{"formula": "4H-CSi", "sg": "P6_3mc, no. 186", "case": "point defect O_i, most stable configuration of each charge state", "xc": "HSE06", "remark": "not checked against measurements", "lowest principal value of the elastic dipole (positive if it expands the crystal) (charge +1, Fermi level at the valence band top) [eV]": 6.2, "middle principal value of the elastic dipole (positive if it expands the crystal) (charge +1, Fermi level at the valence band top) [eV]": 9.7, "highest principal value of the elastic dipole (positive if it expands the crystal) (charge +1, Fermi level at the valence band top) [eV]": 27.5}
{"formula": "2H-AlN", "case": "point defect Ru_Al, most stable configuration of each charge state", "xc": "HSE06", "remark": "not checked against measurements", "lowest principal value of the elastic dipole (positive if it expands the crystal) (charge 0) [eV]": 0.3, "middle principal value of the elastic dipole (positive if it expands the crystal) (charge 0) [eV]": 6.1, "highest principal value of the elastic dipole (positive if it expands the crystal) (charge 0) [eV]": 11.8}
{"formula": "o-HfO2", "sg": "Pca2_1, no. 29", "case": "point defect W_Hf, most stable configuration of each charge state", "xc": "HSE06", "remark": "the supercell may bias an open shell's anisotropy; not checked against measurements", "lowest principal value of the elastic dipole (positive if it expands the crystal) (charge 0) [eV]": -4.3, "middle principal value of the elastic dipole (positive if it expands the crystal) (charge 0) [eV]": -3.2, "highest principal value of the elastic dipole (positive if it expands the crystal) (charge 0) [eV]": -3.0}
{"formula": "diamond cubic Si", "sg": "Fd-3m", "case": "Al on Si's site next to interstitial Cu, in its lowest form at each charge", "xc": "HSE06", "lowest principal value of the elastic dipole (positive if it expands the crystal) (charge 0) [eV]": 5.5, "middle principal value of the elastic dipole (positive if it expands the crystal) (charge 0) [eV]": 5.5, "highest principal value of the elastic dipole (positive if it expands the crystal) (charge 0) [eV]": 7.9}